Simulation summary

| formula | space group | method | net magnetization [μB per atom] |
|---|---|---|---|
| rhombohedral FrOsF6 | R-3 | PBEsol | 0.4 |